When Hf2TaPd (space group P4/mmm, #123) is calculated with DFT (r2SCAN) (remark: metallic, and in good metals electrons carry most of the heat), the ratio of bulk to shear moduli (K/G) is 3.35, the vl is 3.91 km/s, the shear wave velocity is 1.81 km/s, the Debye-averaged speed of sound is 2.03 km/s, the Debye temperature (ΘD) is 227 K and the minimum lattice thermal conductivity κ_min is 0.59 W m-1 K-1. We ran DFT (r2SCAN) on Hf4SnSiC2 (space group P-6m2) and found that its computed band-gap energy is 0.0 eV. When Hf3Mn2Cu (space group P4/mmm, #123) is calculated with DFT (r2SCAN), the magnitude of the spin contribution to the manganese magnetic moment in the presence of SOC is 3.37 μ_B and the total spin mag. moment incl. SO coupling is 4.46 μB per formula unit. We ran DFT (r2SCAN) on ScTi2Ni4Ge4 (space group Immm, #71) and found that its electric field gradient Vzz at Sc is -0.97 ×10²¹ V/m², its ηQ(Sc) is 0.43, its modulus of the scandium nuclear quadrupole coupling e²Qq/h is 5.17 MHz, its highest-frequency Sc NQR line is 1.09 MHz, its electric field gradient Vzz at Ti is -2.67 ×10²¹ V/m² and its ηQ(Ti) is 0.66. When Sc3AlTe6 (space group Cmc21) is calculated with r²SCAN+rVV10, the me* along a is 0.46 m_0, the electron effective mass along b is 1.2 m_0 and the electron effective mass along c is 1.5 m_0. We ran DFT (r2SCAN) on Mg2Pd2In (space group P4/mbm, #127) and found that its K0 is 87 GPa. We ran DFT (r2SCAN) on BaIn (space group Pmma, #51) and found that its mean imaginary dielectric constant ε₂ due to interband transitions at wavelengths of 800 to 2500 nm is 21. We ran DFT (r2SCAN) on VCoIr (space group P63/mmc, #194) and found that its V 3d partial density of states at the Fermi level per eV per V atom is 0.53, its Co 3d partial density of states at the Fermi level per eV per Co atom is 0.25 and its Ir 5d partial density of states at the Fermi level per eV per Ir atom is 0.40. We ran hybrid DFT (HSE06) on C13H10Cl2N2PdS (space group P-1, #2) and found that its computed band-gap energy is 2.3 eV. We ran r²SCAN+rVV10 on RbSmHgTe3 (space group Cmcm, #63) and found that its density of states effective mass for electrons is 0.27 m_0, its effective DOS Nc (T = 300 K) is 3.5e+18 cm⁻³, its ΔE to next CB is 0.54 eV, its mh* is 0.42 m_0, its effective hole mass for density of states calculations is 0.64 m_0 and its 300 K effective density of valence-band states NV is 1.3e+19 cm⁻³. We ran DFT (r2SCAN) on Zr4RhZn3 (space group P4/mmm, #123) and found that its computed band-gap energy is 0.0 eV. We ran DFT (r2SCAN) on Cs6Au2O (space group P21/c, #14) and found that its magnetic moment is 0.1 Bohr magnetons per atom.